[DD-PBE0 on HSE06 geometries] HfZrO4 (Pc), Co on Hf's site, polar orthorhombic phase, Hf and Zr in alternate (001) planes, charge -2, spin 3/2, about C1 symmetry, nucleus: Zr with 7 O at 1.98 to 2.29 Å, 3.6 Å from the atom with the most spin (remark: hardly checked against measurements for such a metal; the isotropic part is numerically unsure by about 3 MHz; the isotropic part lacks core polarization): ⁹¹Zr isotropic hyperfine coupling constant = -0.55 MHz
[PBEsol on HSE06 geometries] monoclinic ZrO2, N_O-F_i complex, charge -1, spin 1/2, on the O site with 3 Zr at a mean 2.09 Å, about C1 symmetry, nucleus: Zr with 6 O at 2.08 to 2.32 Å, 1 N at 2.12 Å and 1 F at 2.28 Å, 2.12 Å from the atom with the most spin (remark: this charge is never the stable one; the isotropic part is numerically unsure by about 3 MHz; the isotropic part lacks core polarization): ⁹¹Zr isotropic hyperfine coupling constant = -6.63 MHz
[HSE] α-Al2O3 (R-3c), Zr_Al-Zr_Al complex, charge -1, spin 1/2, about Ci symmetry, nucleus: Zr with 6 O at 2.07 to 2.23 Å, part of the defect and with the most spin, mean of 2 alike (remark: hardly checked against measurements for such a metal; much of the isotropic part may be the PAW potential's error; the isotropic part is numerically unsure by about 3 MHz; the orbital term is left out, and may be large; the isotropic part lacks core polarization): ⁹¹Zr isotropic hyperfine coupling constant = 26.0 MHz
[HSE] α-quartz SiO2 (P3221), Zr on Si's site next to interstitial O, charge +1, spin 1/2, about C1 symmetry, nucleus: Zr with 6 O at 1.89 to 2.52 Å, part of the defect, 2.32 Å from the atom with the most spin (remark: the isotropic part is numerically unsure by about 3 MHz; the isotropic part lacks core polarization): ⁹¹Zr isotropic hyperfine coupling constant = 2.78 MHz
[DD-PBE0 on HSE06 geometries] monoclinic HfO2, Y_Hf-Zr_Hf complex, charge +1, spin 1, about C1 symmetry, nucleus: Zr with 7 O at 2.00 to 2.27 Å, part of the defect, 3.65 Å from the atom with the most spin (remark: the isotropic part is numerically unsure by about 3 MHz; the isotropic part lacks core polarization): ⁹¹Zr isotropic hyperfine coupling constant = 0.33 MHz
[DD-PBE0 on HSE06 geometries] ZrSiO4 (I4_1/amd), La_Zr-V_O complex, charge +2, spin 1/2, about C1 symmetry, nucleus: Zr with 8 O at 2.05 to 2.31 Å, 2.12 Å from the atom with the most spin (remark: the defect's images may have set the spin's place; the isotropic part is numerically unsure by about 3 MHz; the isotropic part lacks core polarization): ⁹¹Zr isotropic hyperfine coupling constant = 10.9 MHz
[DD-PBE0 on HSE06 geometries] wurtzite AlN, Zr_Al-Zr_Al complex, charge -1, spin 1/2, about Cs symmetry, nucleus: Zr with 5 N at 2.10 to 2.79 Å, part of the defect, 2.79 Å from the atom with the most spin (remark: hardly checked against measurements for such a metal; much of the isotropic part may be the PAW potential's error; the isotropic part is numerically unsure by about 3 MHz; the orbital term is left out, and may be large; the isotropic part lacks core polarization): ⁹¹Zr isotropic hyperfine coupling constant = -11.6 MHz